DFT results

- NEt3 adsorbed on amorphous SiO2 with 4.1 Si-CH3 per nm², coverage 0.69 per nm², intact: r²SCAN+rVV10 (remark: one small patch, and a learned potential made the glass) net Bader charge on the adsorbate 0.03 e, vacuum level shift on adsorption 0.03 eV
- pristine GaN(10$\bar{1}$0), surface N atom (bonded to 3 Ga, and to C of the adsorbate; 0.1 Å above the adsorbate-free surface's top heavy atom) beside reacted InMe3 (split into CH3In (on Ga and N), CH3 (on N) and CH3 (on Ga)), coverage 1.01 per nm²: PBEsol ΔSCF on r²SCAN+rVV10 geometries (remark: its lab check passed, but had no case like this; other products may be lower) core-level N 1s binding energy (from the vacuum level of the adsorbate-free surface, calibrated to one measured line) 403.02 eV, core-level N 1s binding-energy shift (relative to the substrate's own line) 0.94 eV
- silicon (100)-(2×1) surface with one OH group and one hydrogen atom per dimer and the groups lined up on one side of the row, band of the Si-H stretch of SiH bonded to three Si (2 modes per cell) at the reacting site before the step O-H* + MoO2Cl2 → O-MoO2Cl* + HCl, 1.2 nm² cell: r²SCAN+rVV10 (remark: not checked against measurements; this method's intensities are noisy on Si and Ge, and weak ones by twofold or more) infrared intensity (per cell, field normal to the surface) 38 km/mol
- an O vacancy with added H near the interface of amorphous SiO2 on amorphous InGaZnO4 (model 2), 3.4 Å into the amorphous InGaZnO4 from interface 2: HISS (remark: one site in one model; the glass itself may hold the carrier; the passivant doesn't stay bonded at the defect; includes a wider rearrangement of the stack; its depth differs with its charge; the same calculation in HSE06 missed its lab check) transition level above valence band of amorphous InGaZnO4 (+3/+1) 2.72 eV
- cyclic C(CH$_2$CH$_3$)CH$_2$CH$_2$CH$_2$CH adsorbed on Al-terminated RuAl(100): rev-vdW-DF2 zero-point energy change on adsorption -0.07 eV, net Bader charge on the adsorbate -1.52 e, work function change on adsorption (one adsorbate per 1.07 nm²) 0.31 eV, highest harmonic wavenumber of the adsorbate 3000 cm-1
- the reaction RuH(PF2)2(PF3)2* → RuH(PF2)2(PF3)* + PF3* on Ru(0001): RPBE//rev-vdW-DF2 (remark: this method puts whole depositions too far uphill; a bond is so stretched that an adsorbate may be little more than its pieces) reaction energy (each species adsorbed separately) -0.57 eV
- F atom elimination from NbF$_4$(NCO) upon gas-phase electron capture to leave the NbF$_3$(NCO)⁻ anion: B2GP-PLYP-D3(BJ)//ωB97X-D3(BJ) (remark: not checked against measurements; a ground state's spin is unsure) thermochemical threshold energy at 0 K 3.51 eV
- Σ41 (338)[1-10] symmetric tilt grain boundary in bcc Ta: r²SCAN + Landauer transport (remark: this method missed its lab check; may depend on the cell's size) specific resistance 0.763 fΩ m², mean electron reflection probability 57.0 %, Landauer conductance per area 0.7475 ×10¹⁵ S/m²